[DFT-PBEsol] tetragonal PdNi2Co [P4/mmm, No. 123]: unit-cell edge length a = 2.563 Å, lattice constant c = 7.015 Å, theoretical density = 10.19 g/cm³, mean nearest-neighbour distance = 2.461 Å, distance from cobalt to the closest atom in its first coordination shell = 2.427 Å, distance from Co to its farthest first-shell neighbor = 2.563 Å
[DFT-HSE06] monoclinic FeRuSr2O6 [C2/m, No. 12], ε_[100] = +1%, uniaxial (remark: doubtful: a label or description may not fit the structure that was computed): unit-cell edge length a = 9.572 Å
[DFT-r2SCAN] Y3Au2Ag3 [P-62m], +2% uniaxial strain along [11-20]: unit-cell edge length a = 7.467 Å, lattice constant c = 3.730 Å, theoretical density = 8.960 g/cm³, mean nearest-neighbour distance = 2.938 Å, distance from yttrium to the closest atom in its first coordination shell = 2.950 Å, distance from Y to its farthest first-shell neighbor = 3.421 Å
[DFT-r2SCAN] RuNiGeSi [P21]: unit-cell edge length a = 4.635 Å, length of lattice vector b = 4.747 Å, lattice constant c = 4.635 Å, theoretical density = 8.483 g/cm³, mean nearest-neighbour distance = 2.375 Å, lattice angle β of the conventional cell = 90.50 degrees